GGA-PBE run on molybdenum diselenide, neutral Mo_Se in a sheet, -1% in-plane biaxial strain, 36-atom supercell finished: height difference Δz between the highest and lowest atoms = 3.645 Å, average outward displacement of the defect's nearest neighbors = 0.004 Å, largest displacement of a host atom = 0.161 Å
GGA-PBEsol run on BiSb3Se4Te2, neutral V_Se (site 1 of 4) in a sheet, supercell of 20 atoms finished: height difference Δz between the highest and lowest atoms = 7.111 Å, average outward displacement of the defect's nearest neighbors = -0.031 Å, largest displacement of a host atom = 0.107 Å
PBE+D3(BJ) run on ZrSe3 (P21/m), sheet, 2 layers finished: height difference Δz between the highest and lowest atoms = 15.50 Å, average interlayer spacing = 9.273 Å
GGA-PBE run on AgCu3O2, (0001)-oriented slab, film thickness ~12 Å, plane indexed on the ordered lattice, Se replacing the outermost O atoms (remark: doubtful) finished: height difference Δz between the highest and lowest atoms = 12.54 Å
GGA-PBEsol run on GeSc2SeTe3, neutral V_Se in a sheet, supercell of 28 atoms finished: height difference Δz between the highest and lowest atoms = 10.55 Å, average outward displacement of the defect's nearest neighbors = 0.294 Å, largest displacement of a host atom = 0.295 Å
GGA-PBEsol run on tin monoxide, In_Sn in a sheet, 5.56% In doping finished: height difference Δz between the highest and lowest atoms = 2.384 Å, average distance from the impurity site to the 4 nearest atoms = 2.216 Å, relative change in area per atom = 0.497 %
GGA-PBEsol run on NbSSe, neutral Se_Nb in a sheet, supercell of 36 atoms finished: height difference Δz between the highest and lowest atoms = 3.389 Å, average outward displacement of the defect's nearest neighbors = 0.137 Å, largest displacement of a host atom = 0.284 Å
GGA-PBE run on GeSSe, neutral Ge vacancy in a sheet, 48-atom cell finished: height difference Δz between the highest and lowest atoms = 3.994 Å, average outward displacement of the defect's nearest neighbors = -0.025 Å, largest displacement of a host atom = 1.179 Å
GGA-PBE run on molybdenum ditelluride, neutral V_Mo in a sheet, supercell of 36 atoms finished: height difference Δz between the highest and lowest atoms = 3.643 Å, average outward displacement of the defect's nearest neighbors = -0.106 Å, largest displacement of a host atom = 0.113 Å
GGA-PBE run on copper(II) bromide, neutral V_Cu in a sheet, supercell of 36 atoms finished: height difference Δz between the highest and lowest atoms = 3.383 Å, average outward displacement of the defect's nearest neighbors = 0.130 Å, largest displacement of a host atom = 0.566 Å
GGA-PBEsol run on CdSbSe3, neutral V_Se in a sheet, supercell of 30 atoms finished: height difference Δz between the highest and lowest atoms = 4.547 Å, average outward displacement of the defect's nearest neighbors = -0.243 Å, largest displacement of a host atom = 0.810 Å
GGA-PBE run on tungsten disulfide, neutral V_S in a sheet, supercell of 36 atoms finished: height difference Δz between the highest and lowest atoms = 3.263 Å, average outward displacement of the defect's nearest neighbors = -0.021 Å, largest displacement of a host atom = 0.095 Å
r²SCAN run on MnSb2F12, Sn_Sb in a sheet, 16.7% Sn doping finished: height difference Δz between the highest and lowest atoms = 7.341 Å, average distance from the impurity site to the 6 nearest atoms = 1.992 Å, relative change in area per atom = 0.152 %
GGA-PBEsol run on Cd, (111) film, about 13 Å thick, with Ge for the outermost Cd (remark: doubtful) finished: height difference Δz between the highest and lowest atoms = 9.611 Å
GGA-PBEsol run on Ge4P2BrCl, C_P (site 1 of 2) in a sheet, 12.5% C doping finished: height difference Δz between the highest and lowest atoms = 8.325 Å, average distance from the impurity site to the 4 nearest atoms = 2.034 Å, relative change in area per atom = -1.129 %
r²SCAN run on molybdenum disulfide, I_S in a sheet, 12.5% I doping finished: height difference Δz between the highest and lowest atoms = 3.675 Å, average distance from the impurity site to the 3 nearest atoms = 2.860 Å, relative change in area per atom = 2.849 %